Compound	Theory	ΔV (doped − undoped) [Å³]	Residual energy after dopant removal [eV]	Unsigned residual change in volume following dopant removal [Å³]
substitutional Ga on Ge site 1 (1 Ti and 4 Ge neighbors) in layer 1 of the a-Ti₀.₅₀Ge₀.₅₀/Ge interface (sample 1)	r²SCAN	-2.11	5e-05	0.27
S for Si in plane 4 (site 3, with 2 Ge and 2 Si as neighbours) at a contact of amorphous Ti0.50(Si,Ge)0.50 on Si0.5Ge0.5, wide sample 3	r²SCAN	2.56	0.0011	0.27
a-Ti₀.₅₀Si₀.₅₀/Si interface model 17 with P_Si in plane 5 (site 1, 4 Si in the first shell)	r²SCAN	-1.19	-3e-05	0.076
a-Mo₀.₃₃Si₀.₆₇/Si interface model 1 with In_Si in plane 2 (site 1, 4 Si in the first shell)	r²SCAN	7.15	0.0011	0.13
In for Ge in plane 3 (site 4, with 2 Ge and 2 Si as neighbours) at a contact of amorphous Ti0.50(Si,Ge)0.50 on Si0.5Ge0.5, sample 9	r²SCAN	3.74	0.00086	0.25
a-Ti₀.₃₃Si₀.₆₇/Si interface model 4 with Sn_Si in plane 5 (site 4, 4 Si in the first shell)	r²SCAN	6.79	0.00010	0.094
substitutional Ga on Si site 3 (2 Ti and 4 Si neighbors) in layer 1 of the a-Ti₀.₃₃Si₀.₆₇/Si interface (sample 2)	r²SCAN	-2.62	0.0012	0.52
P for Si in plane 3 (site 4, with 4 Si as neighbours) at a contact of amorphous Co0.50Si0.50 on Si, sample 2	r²SCAN	-0.671	0.00022	0.095
In for Si in plane 4 (site 8, with 4 Si as neighbours) at a contact of amorphous Ti0.50Si0.50 on Si, wide sample 9	r²SCAN	8.48	0.0011	0.086
wide sample 6 of the Si₀.₅Ge₀.₅/amorphous Ti₀.₅₀(Si,Ge)0.50 junction with Ge replaced by B at site 6 of atomic plane 1 (neighbour shell of 1 Ti, 1 Ge and 2 Si)	r²SCAN	-17.2	0.0026	2.0
S for Si in plane 1 (site 2, with 2 Ti and 3 Si as neighbours) at a contact of amorphous Ti0.50Si0.50 on Si, sample 13	r²SCAN	6.33	0.00015	0.41
a-Ti₀.₅₀Si₀.₅₀/Si interface model 11 with B_Si in plane 3 (site 1, 4 Si in the first shell)	r²SCAN	-11.9	0.00088	0.19
Ga-doped a-Ti₀.₅₀(Si,Ge)0.50/Si₀.₅Ge₀.₅ contact (sample 4, dopant on Ge site 3 in plane 5, with 1 Ge and 3 Si neighbors)	r²SCAN	-1.98	0.0010	0.90
substitutional Al on Si site 2 (2 Ti and 2 Si neighbors) in layer 1 of the a-Ti₀.₅₀Si₀.₅₀/Si interface (sample 10)	r²SCAN	1.67	0.00061	0.046
a-Pt₀.₅₀Si₀.₅₀/Si interface model 3 with P_Si in plane 3 (site 1, 4 Si in the first shell)	r²SCAN	-1.63	0.00042	0.010
Al substituting for Si in atomic plane 2 of the interface between amorphous Ti₀.₅₀(Si,Ge)0.50 and Si₀.₅Ge₀.₅ (site 2, coordinated by 2 Ge and 2 Si, sample 5)	r²SCAN	2.13	0.00020	0.10